DFT results

Q: What does WC give for orthorhombic MgSiN2 (P = 6 GPa)?
A: The average electron effective mass is 0.38 m_0.

Task: estimate the PBEsol result for Zn7S3Te4 (R3m) (remark: doubtful: the gap is so narrow that the bands may be inverted).
Answer: hole effective mass mh* harmonically averaged over directions 0.215 m_0

Q: What does HSE06 give for K2AuGaF6 (C2/m)?
A: The calculated band gap is 4.87 eV.

Q: What does B3PW91 give for TiS2 (P4_2/nmc)?
A: The calculated direct gap Eg,dir is 3.005 eV.